Calculated properties

C10H2I2O2S2 [P21/c] was studied in HSE06+D3(BJ), where its electron band mass equals 2.44 m0.

CH2ClI [Pna21] (at 2 GPa) was studied in rVV10, where its electron band mass equals 1.07 m0.

Within PBEsol+D3, β-tridymite SiO2 [P63/mmc] is found to have an electron band mass of 2.38 m0. In the lab, SiO2 (amorphous) shows an electron mass of 0.5 m_e (film, tunnelling effective mass, thermally grown thin oxide, Fowler-Nordheim tunnelling).

Within vdW-DF3-opt1, CaInI3 [P21/m] is found to have an electron band mass of 0.62 m0.

orthorhombic Cd5HgSTe5 [Pmm2, No. 25] was studied in GGA-PBEsol (remark: doubtful: the gap is so narrow that the bands may be inverted), where its electron band mass equals 0.03 m0.

Within HISS, ScMnF5 [C2/c] is found to have an electron band mass of 0.71 m0.

cubic Na2AgRhCl6 [Fm-3m, No. 225] was studied in HSE06, where its electron band mass equals 0.43 m0.

Within r²SCAN, delafossite CuInO2 [R-3m, No. 166] (+3% shear strain between [1-100] and [11-20]) is found to have an electron band mass of 0.51 m0.

LiCuBi2O2S2 [P-4m2] was studied in PBEsol+D3(BJ), where its electron band mass equals 0.34 m0.

monoclinic Sn2H2Cl4 [P21/c, No. 14] was studied in rev-vdW-DF2 (remark: doubtful), where its electron band mass equals 1.49 m0.

hexagonal RbAlAsH [P63mc, No. 186] was studied in HLE17, where its electron band mass equals 0.20 m0.

rhombohedral CdTe [R-3m, No. 166] was studied in M06-SX, where its electron band mass equals 0.16 m0. As measured, CdTe (zincblende, F-43m) has an electron mass of 0.1 m_e.

Within GGA-PBEsol, hexagonal MoO3 [P63, No. 173] is found to have an electron band mass of 1.07 m0.

Within GGA-PBEsol, orthorhombic Ag2UO4 [Cmmm, No. 65] is found to have an electron band mass of 4.65 m0.

Within r²SCAN, cubic K2SnF6 [Fm-3m, No. 225] (on the lattice of Tl2SnF6) is found to have an electron band mass of 0.71 m0.

orthorhombic AuC2N3 [Cmcm, No. 63] was studied in GGA-PBEsol, where its electron band mass equals 0.26 m0.

Within rev-vdW-DF2, Sn2Ge2SeTe3 [Pm] (+1.6% uniaxial strain along [010]) (remark: doubtful: the gap is so narrow that the bands may be inverted) is found to have an electron band mass of 0.19 m0.

triclinic C8H6N2O2Se4 [P-1, No. 2] (+1.6% biaxial strain in the (100) plane) was studied in rVV10 (remark: doubtful), where its electron band mass equals 0.71 m0.

Within HSE06, tetragonal perovskite SrZrO3 (at 3 GPa) is found to have an electron band mass of 0.64 m0.

monoclinic C2H4O2SSe [Pc, No. 7] (-2% uniaxial strain along [010]) was studied in HSE06+D3, where its electron band mass equals 1.11 m0.

Within LDA, monoclinic RbAlP [C2/m, No. 12] is found to have an electron band mass of 0.40 m0.

cubic TiRuAl2 [F-43m, No. 216] (+2.25% biaxial strain in the (111) plane) was studied in r²SCAN, where its electron band mass equals 0.38 m0.

Within r²SCAN, tetragonal Rb2CaMgSb2 [P-4m2, No. 115] (on the lattice of Rb2CaMgBi2) is found to have an electron band mass of 0.18 m0.

tetragonal MgInGaTe4 [I-4, No. 82] was studied in r²SCAN, where its electron band mass equals 0.44 m0.

Within r²SCAN, chalcopyrite CuAlTe2 is found to have an electron band mass of 0.14 m0.

Within GLLB-SC, NiAs-type BaO [P63/mmc] is found to have an electron band mass of 0.56 m0. Experiment gives BaO (phase not stated) an electron mass of 0.59 m_e (600 K, Hall mobility).

monoclinic C6H6IP [P21/m, No. 11] (-2.4% uniaxial strain along [010]) was studied in LDA, where its electron band mass equals 1.33 m0.

AgC2N3 [Cmcm] (+2% uniaxial strain along [001], other dimensions held) was studied in LAK, where its electron band mass equals 0.44 m0.

Within LDA, monoclinic La4SnPbO10 [P2/m, No. 10] (+3% uniaxial strain along [010]) is found to have an electron band mass of 0.34 m0.

Within AM05, rhombohedral CaIn2CdCl6 [R3, No. 146] is found to have an electron band mass of 1.00 m0.

monoclinic AgZnGaS3 [Cm, No. 8] was studied in r²SCAN, where its electron band mass equals 0.19 m0.

monoclinic C8H4Cl2N2 [C2/c, No. 15] (at 1 GPa) was studied in LDA, where its electron band mass equals 3.25 m0.